Simulation summary

formula & symmetry & theory & result \\
\hline
TlCeCu$_2$F$_8$ & I422, No. 97 & r²SCAN+U & volume 15.3 Å³/atom \\
NiSO$_4$ & Pnma, No. 62 & r²SCAN+U & electric field gradient V$_{zz}$ at Ni 6.55 ×10²¹ V/m²; electric field gradient asymmetry η at the nickel nucleus 0.72; abs(C$_Q$) for Ni 25.7 MHz; max. NQR freq. (Ni) 13.9 MHz; electric field gradient V$_{zz}$ at S 1.17 ×10²¹ V/m²; electric field gradient asymmetry η at the sulfur nucleus 0.22 \\
PdPt$_{14}$Sb & Cmmm, No. 65 & DFT (r2SCAN) & real part of the dielectric function at 633 nm -19; Im(ε) at 633 nm 19 \\
Au6Ga2Al & C2/m & DFT (r2SCAN) & ρλ along the worst axis 13.0 ×10⁻¹⁶ Ω m² \\
MnTeSe$_4$ & P2/m, No. 10 & r²SCAN+rVV10 & Mn spin moment magnitude (with SOC) 3.44 μB; net spin magnetisation including spin-orbit coupling 3.04 μB per formula unit \\
Y$_6$NiRu$_5$ & Immm, No. 71 & DFT (r2SCAN) & volume 19.5 Å³/atom \\
CeNiIn$_4$ & Cmcm, No. 63 & DFT (r2SCAN) & largest sphere-integrated spin magnetisation 1.04 μB \\
Ti$_2$AuO & Cmcm, No. 63 & DFT (r2SCAN) & average net Bader charge per Ti atom 1.34 e; average net Bader charge per Au atom -1.17 e; average net Bader charge per O atom -1.52 e \\